DFT results

Task: estimate the r2SCAN result for orthorhombic GaGeTi4 (space group Pmma).
Answer: shear modulus μ 76 GPa and modulus of elasticity 192 GPa

Q: What does r2SCAN give for tetragonal Co6KSc8Te2 (space group P4/mmm)?
A: The shear modulus μ is 31 GPa and the modulus of elasticity is 76 GPa.

Q: What does r2SCAN+rVV10 give for monoclinic CdHgP4 (space group P2_1/c)?
A: The shear modulus μ is 29 GPa and the modulus of elasticity is 75 GPa.

Q: What does r2SCAN give for cubic GeRu (space group Pm-3m)?
A: The shear modulus μ is 75.1 GPa and the modulus of elasticity is 204 GPa.

Task: estimate the r2SCAN result for monoclinic GeS8Sc2Zr2 (space group P2_1/c).
Answer: shear modulus μ 27 GPa and modulus of elasticity 67 GPa

Task: estimate the r2SCAN+U result for CsLi3Ni10Te2O18 (space group C2/m).
Answer: shear modulus μ 33 GPa and modulus of elasticity 89 GPa

Q: What does r2SCAN give for rhombohedral BaBiO3 (space group R-3)?
A: The shear modulus μ is 16 GPa and the modulus of elasticity is 43 GPa.

Task: estimate the r2SCAN+rVV10 result for KSrSc2Zn8 (space group P6/mmm).
Answer: shear modulus μ 27 GPa and modulus of elasticity 68 GPa

Task: estimate the r2SCAN result for monoclinic LaNb7O12 (space group P2_1/c).
Answer: shear modulus μ 96 GPa and modulus of elasticity 244 GPa

Task: estimate the r2SCAN result for monoclinic Co8Cu3Li4Sb4Sc3Sn6Zr7 (space group Cm).
Answer: shear modulus μ 73 GPa and modulus of elasticity 183 GPa

Task: estimate the r2SCAN result for trigonal CDy2F2 (space group P-3m1).
Answer: shear modulus μ 78 GPa and modulus of elasticity 196 GPa

Q: What does r2SCAN give for orthorhombic Hf5O9S (space group Pca2_1)?
A: The shear modulus μ is 92 GPa and the modulus of elasticity is 237 GPa.